First-principles data

Calculations on O-site N (NO) in HfSnO4 (Cmmm) (4i site at (0, 0.31, 0), under the growth conditions most favorable for the defect) with r²SCAN with HSE06 band edges (remark: further charges may be stable) yield an E_form (EF at midgap) of 2.84 eV.

With r²SCAN with HSE06 band edges, we obtain for In on Ga's site in InGa3O6 (P-1) (site 2i at 0.42 0.69 0.82, in the growth that favours it most) an E_form (EF at midgap) of 0.17 eV.

With r²SCAN with HSE06 band edges, we obtain for F on O's site in Bi3InMo2O12 (C2/c) (site 8f at 0.05 0.29 0.53, in the growth that favours it most) (remark: further charges may be stable) an E_form (EF at midgap) of -0.46 eV.

Calculations on the Sr self-interstitial (Sr_i) in SrTiN2 (P4/nmm) (at the allowed chemical potentials that minimize its formation energy) with r²SCAN with HSE06 band edges (remark: further charges may be stable) yield an E_form (EF at midgap) of 2.12 eV.